r2SCAN + T-matrix gives a W_B center in cubic boron phosphide (in the q = -1 charge state) (remark: not checked against measurements) a lowest resonance frequency in phonon scattering from the phase shifts, including broad resonances of 3.3 THz.
HSE06 (partly with r2SCAN force constants) + T-matrix predicts that Ga on Si's site in beta-Si3N4 (P63/m) (charge -1) (remark: not checked against measurements; the defect's scattering is probably a little low; a charged defect's resonance can depend on the cell's size; this method makes the pure crystal's conductivity far too high) has a lowest resonance frequency in phonon scattering from the phase shifts, including broad resonances of 5.2 THz.
r2SCAN + T-matrix predicts that Li on C's site in C (Fd-3m) (charge +1, 2 unpaired electrons, Li relaxed off the site) (remark: not checked against measurements; leaves out scattering by the defect's spin or reorientation; rough, as an atom is too loosely held to be harmonic) has a lowest resonance frequency in phonon scattering from the phase shifts, including broad resonances of 5.1 THz.
PBEsol (partly with r2SCAN force constants) + T-matrix predicts that a Ba_Al center in sapphire (alumina) (defect charge -1, Ba relaxes away from the ideal site) (remark: not checked against measurements; the defect's scattering is probably a little low; a charged defect's resonance can depend on the cell's size) has a lowest resonance frequency in phonon scattering from the phase shifts, including broad resonances of 3.7 THz.
PBEsol (partly with r2SCAN force constants) + T-matrix gives a Niᵢ center in 4H-silicon carbide (4H, q = +1, 1 unpaired spin(s)) (remark: not checked against measurements; the defect's scattering is probably a little low; a charged defect's resonance can depend on the cell's size; leaves out scattering by the defect's spin or reorientation; rough, as its electronic state depends on the k-points; sensitive to a small gap between the defect's levels) a lowest resonance frequency in phonon scattering from the phase shifts, including broad resonances of 4.0 THz.
r2SCAN + T-matrix gives a Crᵢ center in gallium arsenide (charge state +1, 5 unpaired electrons) (remark: not checked against measurements; the defect's scattering is probably a little low; a charged defect's resonance can depend on the cell's size; leaves out scattering by the defect's spin or reorientation) a lowest resonance frequency in phonon scattering from the phase shifts, including broad resonances of 3.5 THz.
HSE06 (partly with r2SCAN force constants) + T-matrix predicts that a La_B center in cubic boron nitride (uncharged) (remark: not checked against measurements; from a small supercell, whose images affect the defect strongly) has a lowest resonance frequency in phonon scattering from the phase shifts, including broad resonances of 4.5 THz.
PBEsol (partly with r2SCAN force constants) + T-matrix predicts that a Pt_Sn center in cassiterite (tin dioxide) (uncharged) (remark: not checked against measurements) has a lowest resonance frequency in phonon scattering from the phase shifts, including broad resonances of 4.0 THz.
r2SCAN + T-matrix predicts that a Siᵢ center in cubic boron arsenide (in the q = +2 charge state) (remark: not checked against measurements) has a lowest resonance frequency in phonon scattering from the phase shifts, including broad resonances of 5.1 THz.
HSE06 (partly with r2SCAN force constants) + T-matrix predicts that a Feᵢ center in indium gallium zinc oxide (R3m, no. 160) (ordered model, q = +3, spin moment 5 μB) (remark: not checked against measurements; the defect's scattering is probably a little low; a charged defect's resonance can depend on the cell's size; leaves out scattering by the defect's spin or reorientation; the real, disordered material conducts heat much less well) has a lowest resonance frequency in phonon scattering from the phase shifts, including broad resonances of 1.7 THz.
PBEsol (partly with r2SCAN force constants) + T-matrix predicts that interstitial Na in diamond cubic Si (Fd-3m) (charge +1) (remark: not checked against measurements) has a lowest resonance frequency in phonon scattering from the phase shifts, including broad resonances of 6.3 THz.
r2SCAN + T-matrix gives a Sn_Zr center in baddeleyite (zirconia) (uncharged) (remark: not checked against measurements; the host's anharmonic force constants fit less well than usual) a lowest resonance frequency in phonon scattering from the phase shifts, including broad resonances of 8.2 THz.